Calculated properties

- Fe3Co3Ni [I4mm], (110) slab, 6.9 Å film: DFT-PBEsol magnetic moment per atom 1.96 μB/atom
- CoPt5 [P4/mmm], (101) slab, 10.6 Å film: hybrid DFT (HSE06) magnetic moment per atom 0.68 μB/atom
- MoSn4S10 [C2/m], isolated sheet, 1 layer: rVV10 magnetic moment per atom 0.06 μB/atom
- Co5Pt4Ni4 [I4/m], (110) surface, 13.0 Å film: DFT-PBEsol magnetic moment per atom 1.04 μB/atom
- FeCo5 [P-62m], (10-10) slab, 3.7 Å film: DFT (LDA) magnetic moment per atom 1.91 μB/atom
- WVO4 [Pbcn]: DFT-PBEsol (remark: not the ground state) magnetic moment per atom 0.23 μB/atom
- Cs2NaCrF6 [Fm-3m], (110) slab, 12.2 Å film: r2SCAN+rVV10 magnetic moment per atom 0.30 μB/atom
- PuRuB4 [Cmmm]: DFT-PBEsol (remark: not the ground state) magnetic moment per atom 0.75 μB/atom
- VGaO3 [Cmcm], (010) slab, 6.0 Å film: DFT-PBEsol (remark: not the ground state) magnetic moment per atom 0.40 μB/atom
- Sc2ZrCo3 [P4/mmm]: DFT (LDA) magnetic moment per atom 0.00 μB/atom
- VZn8 [I4/mmm]: DFT-PBEsol magnetic moment per atom 0.11 μB/atom
- Sc5TiIn6 [Immm], (001) slab, 19.9 Å film: DFT (r2SCAN) (remark: doubtful) magnetic moment per atom 0.29 μB/atom
- RbNdS2 [R-3m], (11-20) surface, 4.1 Å film: DFT-PBEsol magnetic moment per atom 0.75 μB/atom
- Cr16CoNi [C2/m]: DFT-PBEsol magnetic moment per atom 0.14 μB/atom
- Cr2GaC [R-3m]: DFT (LDA) magnetic moment per atom 0.26 μB/atom
- CoNi2Al2, (001) surface slab, about 7 Å thick (on the ordered crystal's own axes), with Cu for the outermost Ni: hybrid DFT (HSE06) magnetic moment per atom 0.10 μB/atom
- CoPd3Ni3 [R3m]: DFT (r2SCAN) magnetic moment per atom 0.77 μB/atom
- Mo2IrNiGe2 [P-4m2], (001) slab, 12.6 Å film: DFT (r2SCAN) magnetic moment per atom 0.29 μB/atom
- ZrMnPt2, (100) surface slab, about 8 Å thick, with Co for the outermost Mn: DFT-PBEsol magnetic moment per atom 0.51 μB/atom
- CrAsS4 [C2/m]: optB88-vdW magnetic moment per atom 0.50 μB/atom
- Co2NiCu3 [P3m1], (11-20) surface, 4.9 Å film: vdW-DF-cx magnetic moment per atom 0.67 μB/atom
- Co5Pt4, (110) surface slab, about 11 Å thick ({100} on the underlying cubic axes), with Ni for the outermost Co: DFT-PBEsol magnetic moment per atom 1.06 μB/atom
- FeNiGe [P-62m]: AM05 magnetic moment per atom 0.72 μB/atom
- YScMn2CSi2 [Cm], (010) surface, 7.4 Å film: optB88-vdW magnetic moment per atom 0.45 μB/atom
- CuZrF6 [C2/m], (001) surface, 8.3 Å film: DFT (r2SCAN) magnetic moment per atom 0.12 μB/atom
- CoPd2Ni4 [R3m], (11-20) slab, 6.4 Å film: DFT (r2SCAN) magnetic moment per atom 0.86 μB/atom
- Fe6Ge2P [P-62m], (10-10) surface, 16.4 Å film: DFT-PBEsol magnetic moment per atom 1.30 μB/atom
- Co3PdNi2 [P4/mmm], (101) surface, 7.3 Å film: DFT (r2SCAN) magnetic moment per atom 1.26 μB/atom
- BaNi3 [R-3m], (11-20) slab, 6.1 Å film: PBEsol+SOC magnetic moment per atom 0.31 μB/atom
- MgMnGe [P4/nmm], (100) slab, 9.6 Å film: optB86b-vdW magnetic moment per atom 0.71 μB/atom
- Ti4MnIr [P4/mmm], (110) slab, 8.5 Å film: DFT-PBEsol magnetic moment per atom 0.00 μB/atom
- Ti6Al2C [Fm-3m], (111) slab, 4.7 Å film: BEEF-vdW magnetic moment per atom 0.70 μB/atom